DFT results

Q: What does r2SCAN on HSE06 geometries give for a Ti dopant on a Hf site complexed with the H interstitial (Ti_Hf–H_i) in Hf1 O4 Zr1 in Pc (polar orthorhombic phase, Hf and Zr in alternate (001) planes, charge -2, spin 1/2, about C1 symmetry, nucleus: O with 1 Hf at 2.02 Å, 1 Ti at 2.12 Å and 1 Zr at 2.13 Å, 2.12 Å from the atom with the most spin)?
A: The ¹⁷O NQCC is 1.57 MHz and the N↑ − N↓ in the atom's Voronoi cell is 0.016 electrons.

Q: What does r2SCAN on HSE06 geometries give for a Pd dopant on a Zr site (PdZr) in monoclinic ZrO2 in P21/c (charge +2, spin 1, about C1 symmetry, nucleus: O with 3 Zr at 2.06 to 2.14 Å, 4.75 Å from the atom with the most spin) (remark: a lower, rearranged state exists; the sign means little, as η is near 1)?
A: The ¹⁷O NQCC is -0.82 MHz.

Q: What does DFT-HSE06 give for a Rh dopant on a Ga site (RhGa) in monoclinic Ga2O3 (charge +2, spin 1, on the Ga site with 6 O at a mean 2.00 Å, about Cs symmetry, nucleus: O with 1 Rh at 1.91 Å and 2 Ga at 1.91 Å, 1.91 Å from the atom with the most spin) (remark: the sign means little, as η is near 1)?
A: The ¹⁷O NQCC is 5.03 MHz and the ηQ is 0.91.

Task: estimate the r2SCAN on HSE06 geometries result for a F dopant on an O site complexed with a Ga dopant on a Mg site (FO–GaMg) in Mg1 O1 (charge +1, spin 1/2, about C4v symmetry, nucleus: O with 6 Mg at 2.07 to 2.14 Å, 3.67 Å from the atom with the most spin, mean of 4 alike) (remark: this charge is never the stable one).
Answer: ¹⁷O NQCC -0.33 MHz and N↑ − N↓ in the atom's Voronoi cell 0.003 electrons

Task: estimate the r2SCAN on HSE06 geometries result for a Ru dopant on a Ti site (RuTi) in tetragonal SrTiO3 in I4/mcm (charge +2, spin 1, about C1 symmetry, nucleus: O with 1 Ru at 1.87 Å, 1 Ti at 2.12 Å and 3 Sr at 2.71 to 2.81 Å, 1.87 Å from the atom with the most spin) (remark: some of the distortion may be the host's own; the sign means little, as η is near 1).
Answer: ¹⁷O NQCC 2.89 MHz

Task: estimate the r2SCAN on HSE06 geometries result for Ca on Al's site next to interstitial Cu in α-Al2O3 in R-3c (charge -1, spin 1/2, about C3 symmetry, nucleus: O with 4 Al at 1.83 to 2.02 Å, 4.82 Å from the atom with the most spin, mean of 3 alike) (remark: this charge is never the stable one).
Answer: ¹⁷O NQCC 2.02 MHz and N↑ − N↓ in the atom's Voronoi cell 0.002 electrons

Q: What does r2SCAN on HSE06 geometries give for a Ta dopant on a Hf site complexed with the H interstitial (Ta_Hf–H_i) in baddeleyite-type HfO2 (charge -1, spin 1/2, about C1 symmetry, nucleus: O with 3 Hf at 2.08 to 2.24 Å, 1 H at 2.16 Å and 1 Ta at 2.17 Å, 2.17 Å from the atom with the most spin)?
A: The ¹⁷O NQCC is -1.40 MHz and the N↑ − N↓ in the atom's Voronoi cell is 0.032 electrons.

Task: estimate the r2SCAN on HSE06 geometries result for an Os dopant on a Ti site (OsTi) in rutile TiO2 (charge +2, spin 1, about C2h symmetry, nucleus: O with 1 Os at 1.87 Å and 2 Ti at 2.09 to 2.10 Å, 1.87 Å from the atom with the most spin, mean of 2 alike).
Answer: ¹⁷O NQCC -1.53 MHz and N↑ − N↓ in the atom's Voronoi cell 0.087 electrons

Q: What does DFT-HSE06 give for a Sn dopant on a Si site complexed with the Cu interstitial (Sn_Si–Cu_i) in alpha-quartz SiO2 (charge 0, spin 1/2, about C1 symmetry, nucleus: O with 1 Si at 1.61 Å, 1 Cu at 1.97 Å and 1 Sn at 2.10 Å, 2.1 Å from the atom with the most spin) (remark: this charge is never the stable one; the sign means little, as η is near 1)?
A: The ¹⁷O NQCC is -4.19 MHz and the ηQ is 0.96.